Simulation summary

Formula & Symmetry & Method & Mean free path of conduction electrons at 300 K with the r2SCAN meta-GGA [nm] \\
\hline
Ga₄Ge₂RuY₂ & I4/mmm & phonons alone in r2SCAN, at 300 K & 4.8 \\